Calculated properties

BaDyAgTe3 (Cmcm, No. 63), temperature: 300 by DFT-HSE06 => lattice thermal conductivity in its best direction at 300 K by the Boltzmann equation in HSE06 1.56 W/(m K), mean lattice thermal conductivity with one isotope of each element at 300 K by the Boltzmann equation in HSE06 1.07 W/(m K), share of the heat-carrying phonons' scattering that is by four-phonon collisions at 300 K by the Boltzmann equation in HSE06 12.6 %, free path beyond which half of the heat is carried at 300 K by the Boltzmann equation in HSE06 15.5 nm, lattice thermal conductivity along a at 300 K by the Boltzmann equation in HSE06 1.56 W/(m K), lattice thermal conductivity along b at 300 K by the Boltzmann equation in HSE06 0.72 W/(m K)
CuAl5S8 (F-43m), temperature: 300 by DFT-HSE06 => lattice thermal conductivity in its best direction at 300 K by the Boltzmann equation in HSE06 7.70 W/(m K), mean lattice thermal conductivity with one isotope of each element at 300 K by the Boltzmann equation in HSE06 7.74 W/(m K), share of the heat-carrying phonons' scattering that is by four-phonon collisions at 300 K by the Boltzmann equation in HSE06 5.9 %, free path beyond which half of the heat is carried at 300 K by the Boltzmann equation in HSE06 92.8 nm, lattice thermal conductivity along a at 300 K by the Boltzmann equation in HSE06 7.70 W/(m K), lattice thermal conductivity along b at 300 K by the Boltzmann equation in HSE06 7.70 W/(m K)
K5CuO4 (P-1) by DFT-HSE06 => lattice thermal conductivity in its best direction at 300 K by the Boltzmann equation in HSE06 1.32 W/(m K)
KCuO2 (Cmcm), temperature: 300 by DFT-HSE06 => lattice thermal conductivity in its best direction at 300 K by the Boltzmann equation in HSE06 14.83 W/(m K), mean lattice thermal conductivity with one isotope of each element at 300 K by the Boltzmann equation in HSE06 6.59 W/(m K), share of the heat-carrying phonons' scattering that is by four-phonon collisions at 300 K by the Boltzmann equation in HSE06 16.0 %, free path beyond which half of the heat is carried at 300 K by the Boltzmann equation in HSE06 8.1 nm, lattice thermal conductivity along a at 300 K by the Boltzmann equation in HSE06 1.81 W/(m K), lattice thermal conductivity along b at 300 K by the Boltzmann equation in HSE06 2.86 W/(m K)
Be2BPN4 (I-4, No. 82), temperature: 300 by DFT-HSE06 => lattice thermal conductivity in its best direction at 300 K by the Boltzmann equation in HSE06 314.64 W/(m K), mean lattice thermal conductivity with one isotope of each element at 300 K by the Boltzmann equation in HSE06 299.82 W/(m K), share of the heat-carrying phonons' scattering that is by four-phonon collisions at 300 K by the Boltzmann equation in HSE06 1.5 %, free path beyond which half of the heat is carried at 300 K by the Boltzmann equation in HSE06 255.7 nm, lattice thermal conductivity along a at 300 K by the Boltzmann equation in HSE06 274.29 W/(m K), lattice thermal conductivity along b at 300 K by the Boltzmann equation in HSE06 274.29 W/(m K)
ScGa2RhO6 (P-1, No. 2) by DFT-HSE06 => lattice thermal conductivity in its best direction at 300 K by the Boltzmann equation in HSE06 32.49 W/(m K)
Ta2O5 (C2/c), temperature: 300 by DFT-HSE06 => lattice thermal conductivity in its best direction at 300 K by the Boltzmann equation in HSE06 12.67 W/(m K), mean lattice thermal conductivity with one isotope of each element at 300 K by the Boltzmann equation in HSE06 9.15 W/(m K), share of the heat-carrying phonons' scattering that is by four-phonon collisions at 300 K by the Boltzmann equation in HSE06 8.0 %, free path beyond which half of the heat is carried at 300 K by the Boltzmann equation in HSE06 15.5 nm, lattice thermal conductivity along a at 300 K by the Boltzmann equation in HSE06 12.67 W/(m K), lattice thermal conductivity along b at 300 K by the Boltzmann equation in HSE06 12.20 W/(m K) [observed: Ta2O5 (phase not stated): thermal conductivity 0.2 W/(m K) (thin film coating, photothermal displacement)]
NaGa3SnP4 (P3m1), temperature: 300 by DFT-HSE06 => lattice thermal conductivity in its best direction at 300 K by the Boltzmann equation in HSE06 11.23 W/(m K), mean lattice thermal conductivity with one isotope of each element at 300 K by the Boltzmann equation in HSE06 8.29 W/(m K), share of the heat-carrying phonons' scattering that is by four-phonon collisions at 300 K by the Boltzmann equation in HSE06 17.1 %, free path beyond which half of the heat is carried at 300 K by the Boltzmann equation in HSE06 42.5 nm, lattice thermal conductivity along a at 300 K by the Boltzmann equation in HSE06 11.23 W/(m K), lattice thermal conductivity along b at 300 K by the Boltzmann equation in HSE06 11.23 W/(m K)